Computed values

ωB97X-D3(BJ) predicts that the gas-phase ligand exchange Ga(C2H5)F2 + Zn(C2H5)2 → Ga(C2H5)2F + Zn(C2H5)F has a reacting Ga-F bond length in reactant 1 of 1.75 Å, a Mayer's bond order for the reacting gallium-fluorine bond in the first-listed reactant of 0.99, a Ga partial charge in the first reactant (Hirshfeld scheme) of 0.67 e, a reacting Zn-C bond distance in reactant 2 of 1.96 Å, a second-reactant Mayer bond order for the Zn–C bond that undergoes reaction of 0.97 and a Hirshfeld (stockholder) charge of zinc in the second reactant of 0.48 e.
DFT (r2SCAN) gives an O atom (bonded to 3 In; 2.97 Å from the defect) at interstitial H (charge -1; as H on metal; nearest metals In at 1.9 Å, In at 1.9 Å, In at 2.4 Å, In at 3.1 Å and In at 3.2 Å) in amorphous In-Ga oxide (In:Ga = 3:1) (remark: not checked against measurements; a learned potential made the glass; usually not the lowest form at this charge; without the cell's charged background, about 0.2 eV higher per unit of positive charge; with the core hole its sign may differ) an O 1s binding energy shift without final-state effects, relative to the O average in the defect-free film of -0.86 eV and an initial-state O 1s core-level shift (CLS) from the same atom's binding energy in the pristine structure of -0.40 eV.
r²SCAN on HSE06 geometries gives N_C-Cl_C in 4H-SiC (4H polytype, charge -1, spin 1/2, on the hexagonal site of C and the hexagonal site of C, about C1 symmetry, nucleus: Cl with 2 Si at 2.14 to 2.43 Å, part of the defect, 2.43 Å from the atom with the most spin) a ³⁵Cl quadrupole coupling constant of -22.4 MHz and a spin density integrated over the atom's Voronoi cell of 0.019 electrons.
transition-state theory on rev-vdW-DF2 with r²SCAN+rVV10's prefactor gives a single B adatom on uncoated TaC(100) (remark: the same calculation in r2SCAN+rVV10 missed its lab check on barriers) an adatom hop rate per path along the easy diffusion direction at 25 °C of 9.3e+06 s⁻¹, an adatom hop rate per path along the easy diffusion direction at 100 °C of 1.1e+08 s⁻¹, an adatom hop rate per path along the easy diffusion direction at 250 °C of 2e+09 s⁻¹ and an adatom hop rate per path along the easy diffusion direction at 400 °C of 9.6e+09 s⁻¹.
r²SCAN+rVV10 on rescaled rev-vdW-DF2 geometries predicts that atomic carbon occupying a subsurface interstice of the stepped Ru(10-15) facet (energetically most favourable site up to 2.15 Å into the slab, at 1.0 C atoms per square nanometre) (remark: the same calculation in rev-vdW-DF2 missed its lab check on pure metals) has a carbon absorption energy from CH4 gas with release of 2 H2 to the gas phase (positive = endothermic) of 2.02 eV and an energy relative to the C adatom of 0.88 eV.
ωB97M-V/SMD//B3LYP-D4 gives In-O bond scission in In(OH)2(H2O)-OSi(OH)3 (In silicate cluster model) by H2O2 in water without O-O bond cleavage (pathway with the entering group first bound to the metal, at 1 M etchant with 3 more explicit waters) (remark: this method missed its lab check; includes the metal's uptake of water; the metal may hold too few waters; forms with a further bridge, which can be much lower, were left out) a G(reactant complex) − G(separated reactants) at 25 °C of -34.4 kJ mol⁻¹, a Gibbs energy of activation Δ‡G for TS1 measured from the isolated reactants (formation of the In-O bond, 25 °C) of -11.1 kJ mol⁻¹, a G(first intermediate) − G(separated reactants) at 25 °C (intermediate with the bond intact and a new non-water group on the metal) of -15.7 kJ mol⁻¹, a ΔG(TS2, 2 H transfers) vs. separated reactants at 25 °C of -6.6 kJ mol⁻¹, a Gibbs free energy change at 25 °C from the separated reactants to the second intermediate, with the bond intact and a new non-water ligand on the metal center of -26.4 kJ mol⁻¹ and a G_rel of the 3rd TS (2 H transfers, T = 25 °C, separated reactants as reference) of 2.7 kJ mol⁻¹.
RPBE predicts that Ca at the bcc Mo Σ5 (310)[001] symmetric tilt GB (solute coverage of one atom per 0.78 nm²) (remark: only its sign in r2SCAN was checked against measurements) has a Δ(2γ_int) per solute atom in the Rice-Wang model, solute at its most stable site on either fracture surface (negative = embrittling) of -3.30 eV.
G0W0@ωB97X-D3(BJ)//ωB97X-D3(BJ) predicts that gaseous NbF3 (name: niobium trifluoride) (remark: not checked against measurements; a ground state's spin is unsure) has an E_B of occupied level 7 (numbered from the HOMO, degenerate levels grouped) of 15.9 eV, an E_B of occupied level 8 (numbered from the HOMO, degenerate levels grouped) of 16.6 eV, an E_B of occupied level 9 (numbered from the HOMO, degenerate levels grouped) of 16.9 eV, an E_B of occupied level 10 (numbered from the HOMO, degenerate levels grouped) of 35.5 eV and an E_B of occupied level 11 (numbered from the HOMO, degenerate levels grouped) of 36.6 eV.
HSE06 on r²SCAN geometries gives an In atom (bonded to 5 O; 3.99 Å from the defect) (the higher in coupling of 2 such) at an O vacancy holding two H (charge 0; as two H on metals; the missing O was bonded to 2 In and 2 Zn; nearest metals In at 2.1 Å, Zn at 2.3 Å, In at 2.4 Å, Zn at 2.6 Å and Zn at 3.7 Å) in amorphous multicomponent oxide with In, Ga and Zn cations in a mole ratio of 5:1:3 (remark: such values missed their lab check, which had only other elements; a learned potential made the glass; the sign means little, as η is near 1) a QCC C_Q for In-115 of 234 MHz.
PW6B95-D3(BJ)//ωB97X-D3(BJ) gives the gas-phase protolysis BCl3 + CH3SH → BCl2SCH3 + HCl (remark: the same calculation in ωB97M-V missed its lab check on activation energies) a ΔH‡ (298 K, singlet path, vs. separated reactants) of 61.1 kJ mol⁻¹.
transition-state theory on rev-vdW-DF2//r²SCAN+rVV10 predicts that the reaction GeH4(g) → GeH3* + H* (dissociative adsorption; GeH3 goes to the Al atom and H to the As atom) at two bonded surface atoms (bare Al and bare As) on clean AlAs(110) (1.36 nm² cell) (remark: r2SCAN+rVV10 missed its lab check on barriers) has a log10 of the pseudo-first-order rate constant (s⁻¹) for reaction of a free site with the gas at 1 Torr and 400 °C of -1.3, a log10 of the pseudo-first-order rate constant (s⁻¹) for reaction of a free site with the gas at 1 Torr and 550 °C of -0.3, a log10 of the pseudo-first-order rate constant (s⁻¹) for reaction of a free site with the gas at 1 Torr and 700 °C of 0.3, a log10 of the rate constant (s⁻¹) for reaction from the adsorbed state at 400 °C of 5.4, a log10 of the rate constant (s⁻¹) for reaction from the adsorbed state at 550 °C of 6.7 and a log10 of the rate constant (s⁻¹) for reaction from the adsorbed state at 700 °C of 7.6.
hybrid DFT (HSE06) predicts that a Ca_Ga center in GaN (charge 0, spin 1/2, about Cs symmetry, nucleus: Ga with 4 N at 1.93 to 1.96 Å, 1.96 Å from the atom with the most spin, mean of 2 alike) (remark: the isotropic part lacks core polarization) has a principal value of A(⁶⁹Ga) closest to zero of -94.3 MHz, a middle principal value of A(⁶⁹Ga) by magnitude of -97.3 MHz and a gallium-69 hyperfine parameter along the principal axis of strongest coupling of -99.3 MHz.
ωB97M-V/SMD//B3LYP-D4 gives the intermediate in the aqueous oxidation of the Si-Si bond of Si(OH)F-Si on an edge of a ten-atom cage cut from silicon and capped with H, as on a (100) face (a cluster model of silicon) by H2O2 with HCl (3 further explicit waters, etchant at 1 mol/L, its parts already together, multistep oxidation; at this point: adduct) a Si-Si Wiberg bond order (bond to the leaving group) of 0.89, an intrinsic atomic orbital partial charge on the central silicon atom of 1.15 e and a charge of the departing Si atom in the intrinsic atomic orbital basis of -0.02 e.
RPBE on r²SCAN geometries predicts that a Pd_Ta center in AlTa2C [P6_3/mmc, #194] (remark: not checked against measurements) has a solution energy of Pd relative to bulk Pd and bulk Ta of 1.73 eV.
DFT (r2SCAN) gives a Zn atom (neighbours O at 1.96, 1.99, 1.99 and 2.08 Å; nearest metal Zn at 2.94 Å; 2.26 Å from the defect) at an O vacancy (charge +2; the missing O was bonded to 2 In and 2 Zn; nearest metals In at 2.2 Å, Zn at 2.3 Å, Zn at 2.5 Å, In at 2.7 Å and Zn at 2.9 Å) in amorphous In-Zn oxide (In:Zn = 1:1) (remark: such values missed their lab check; a learned potential made the glass; includes a lasting rearrangement of the glass) a ⁶⁷Zn quadrupolar coupling constant C_Q of 18.1 MHz and an asymmetry parameter η of the electric field gradient tensor of 0.53.
DFT (r2SCAN) predicts that H_i-V_Te in CdTe (charge +1, C2v symmetry, local vibrational mode: the highest of 3, an asymmetric Cd-H-Cd stretch) (remark: rough, as the stretch pulls hard on its neighbours) has a harmonic wavenumber of 1104 1/cm, a harmonic wavenumber for a supercell of 64 lattice sites with single-k-point sampling of 1098 1/cm and an ω_harm (defect H → D) of 782 1/cm.
collision theory for hard spheres 5 Å across predicts that the vapor-phase abstraction reaction of Si(OCH3)4 with chlorine atoms producing Si(OCH2)(OCH3)3 and HCl (remark: not checked against measurements; no saddle was found, and the real rate may be far lower) has an upper-bound log₁₀[k_∞(100 °C)/(cm³ molec⁻¹ s⁻¹)] of -9.4, an upper-bound log₁₀[k_∞(200 °C)/(cm³ molec⁻¹ s⁻¹)] of -9.3, an upper-bound log₁₀[k_∞(300 °C)/(cm³ molec⁻¹ s⁻¹)] of -9.3 and an upper-bound log₁₀[k_∞(400 °C)/(cm³ molec⁻¹ s⁻¹)] of -9.3.
rev-vdW-DF2 gives the band of the Si-O stretch of O bonded to La and Si (the higher in wavenumber of 2 such; one mode per cell) at the reacting site before the step La-O-H* + HfCl4 → La-O-HfCl3* + HCl (earlier: LaCp3 binds at O-H and loses Cp as CpH, then H2O replaces the grafted group's Cp with OH, releasing CpH (twice)) on low-cristobalite SiO2(101) (single-silanol coverage: 4.9 nm⁻²) (in-plane cell area of 1.6 nm²) (remark: not checked against measurements; other bonds also changed, which the equation doesn't show) an infrared intensity I_⊥ (per cell, field perpendicular to the surface plane) of 450 km/mol.
HSE06 on r²SCAN+rVV10 geometries gives wurtzite Al0.75Sc0.25N with O on 6.25% of the anion sites and compensating vacancies on 2.08% of the cation sites ((0001) film at -3% biaxial strain, one quasi-random Al35Sc12N45O3 cell, lowest unconstrained path found for polarization reversal in 48 formula units) (remark: not checked against measurements) a ΔE_sw (switching barrier) of 75.4 meV per formula unit.
PBE0-D3(BJ)/SMD//B3LYP-D4 gives H3O⁺-assisted hydrolysis of ZrF3–OZr(OH)3 (a cluster mimicking ZrO2) at the Zr–O bond in water (1 M etchant, +3 explicit H2O, hydrolytic cleavage) (remark: this method missed its lab check; the change with temperature is unreliable; the metal has fewer neighbors than in many solids, so may react far more easily than its film; the metal may hold too few waters; ωB97M-V's barriers on metals are below measured ones; forms with a further bridge, which can be much lower, were left out) a log10(k_Eyring/s⁻¹) per bond at 80 °C with 1 mol/L etchant of 5.2 and a log10(k_Eyring/s⁻¹) per bond at 160 °C with 1 mol/L etchant of 6.7.
rev-vdW-DF2//r²SCAN+rVV10 predicts that the reaction Cu* + Cl* + Hhfac(g) → Cu(hfac)* + HCl(g) at a top Cu atom (originally bonded to 3 Cl) on CuCl(110) (1.60 nm² cell) (remark: not checked against measurements; the whole slab distorted, so it may not be the real surface) has a reaction energy for uptake of the ligand of 0.60 eV.
DD-r²SCAN gives Ta_Hf-Sr_Hf in monoclinic HfO2 [P2_1/c, #14] (energetically preferred configuration in each charge state) (remark: not checked against measurements) a relaxation volume in charge state -1 with the Fermi level at the valence band maximum of 10.0 Å³, a relaxation volume at charge -1, Fermi level at the bottom of the conduction band of 8.8 Å³, a ∂E^f/∂ε_biax, (001) plane, tensile ε > 0, q = -1, E_F = VBM of -223 meV/% and a rate of change of formation energy with axial tensile strain, stress applied along [100] only, charge -1, electron chemical potential at the valence band maximum of -108 meV/%.
PBEsol ΔSCF on r²SCAN+rVV10 geometries gives a surface Ta atom (bonded to 5 N, and to Si of the adsorbate; 0.5 Å below the adsorbate-free surface's top heavy atom) beside intact adsorbed SiHCl3 on distorted, bare (100) slab of cubic TaN (0.65 nm⁻² coverage) (remark: its lab check passed, but had no case like this; the thin slab distorts; the surface is metastable, as it has a lower form; partly dissociated, with a bond stretched by over 18%; the slab is probably too thin, so it may be 0.4 eV off; its calibration, in a metal, may not carry over; at best metastable, as a reacted form is lower) a Ta 4f7/2 binding energy (referenced to the Fermi level, calibrated to one measured line) of 23.55 eV.
rev-vdW-DF2//r²SCAN+rVV10 predicts that the reaction Hf* + 4 F* + 2 PMe3(g) → Hf vacancy + HfF4(PMe3)2(g) at a top Hf atom (originally bonded to 6 F; already out on the surface, 6.3 Å from its lattice site) on m-HfO2(-111) fluorinated to 18.3 F per nm² (rebuilt surface, 1.31 nm² simulation cell) (remark: not checked against measurements; the surface has many rebuilt forms, and lower ones may exist; the surface is metastable, as it has a lower form) has a total reaction energy per atom removed of 0.51 eV.